First-principles data

With r2SCAN+rVV10, we obtain for I4/mcm CoSn2(110) on P42/mnm MgSb2O6(101) a minimum distance across the interface d_min of 1.82 Å and an interface dipole of -1.27 eV.
Calculations on I4/mmm In(101) on F-43m CuI(111)A, fit 2 with r2SCAN+rVV10 yield a minimum distance across the interface d_min of 2.66 Å and an interface dipole of -0.717 eV.
Calculations on the Mg(101̄0)/Ni₃Sn₄(100) interface, lattice match 2 with r2SCAN+rVV10 yield a minimum distance across the interface d_min of 2.47 Å.
Calculations on the Os(101̄0)/GaSb(110) interface with r2SCAN+rVV10 yield a minimum distance across the interface d_min of 2.46 Å and an interface dipole of 1.07 eV.
With r2SCAN+rVV10, we obtain for Immm V3B4(001) on Fm-3m MgO(100) a minimum distance across the interface d_min of 2.09 Å and an interface dipole of 2.67 eV.
Calculations on the Au(100)/BiOBr(001) interface with r2SCAN+rVV10 yield a minimum distance across the interface d_min of 3.02 Å and an interface dipole of 0.313 eV.
Calculations on the Pt(111)/P₂O₅(100) interface with r2SCAN+rVV10 yield a minimum distance across the interface d_min of 2.41 Å and an interface dipole of 0.611 eV.
Calculations on the Ti(0001)/La₂O₂S(0001) interface with r2SCAN+rVV10 yield a minimum distance across the interface d_min of 1.93 Å and an interface dipole of 2.45 eV.
With r2SCAN+rVV10, we obtain for I41/amd MoB(001) on Fm-3m SrS(100), fit 2 a minimum distance across the interface d_min of 2.92 Å and an interface dipole of 1.72 eV.
Calculations on P-6m2 ZrTe(11-20) on P21/c HfO2(10-1) with r2SCAN+rVV10 yield a minimum distance across the interface d_min of 1.95 Å and an interface dipole of 0.322 eV.
Calculations on the PrMg(100)/BaO(100) interface with r2SCAN+rVV10 yield a minimum distance across the interface d_min of 2.36 Å and an interface dipole of 1.71 eV.
With r2SCAN+rVV10, we obtain for the BiAlO₃(112̄0)/trigonal SiO₂(101̄0) interface a minimum distance across the interface d_min of 1.58 Å.